B3LYP-D4/C-PCM with 12 explicit outer waters run on aqueous [Ag(NO3)2(H2O)2]⁻, roughly seesaw, singlet, ligand bound by 2 O; ligand, in any protonation state: nitrate finished: Ag–O(ligand) distance (mean) = 2.458 Å, average Ag–Ow bond distance = 2.357 Å, count of donated hydrogen bonds to outer-sphere water = 2, total number of HBs accepted from the outer solvating waters = 8